Simulation summary

Within r²SCAN+rVV10, Bi2GaO4Br (space group P4/nbm, no. 125) is found to have a volume per atom of 16.2 Å³ per atom.